crystal & system & functional & remark & result \\
\hline
amorphous InGaZnO4 (cooled at 3 K/ps) & 24 Zn atoms, defect-free, quenched sample 2 & LAK on r2SCAN geometries & such values missed their lab check; a learned potential made the glass & average magnitude of the ⁶⁷Zn quadrupole coupling constant C_Q over all Zn atoms 20.9 MHz; average magnitude of C_Q(⁶⁷Zn) for the 20 Zn atoms bonded to 4 O 20.4 MHz; average magnitude of C_Q(⁶⁷Zn) for the 4 Zn atoms bonded to 5 O 23.8 MHz \\
amorphous In-Ga-Zn-O (In:Ga:Zn = 2:2:1) & 14 Zn atoms, undefected host, quenched structure no. 3 & HSE06 on r2SCAN geometries & such values missed their lab check; a learned potential made the glass & average magnitude of the ⁶⁷Zn quadrupole coupling constant C_Q over all Zn atoms 25.1 MHz; average magnitude of C_Q(⁶⁷Zn) for the 8 Zn atoms bonded to 4 O 22.7 MHz; average magnitude of C_Q(⁶⁷Zn) for the 3 Zn atoms bonded to 5 O 18.9 MHz \\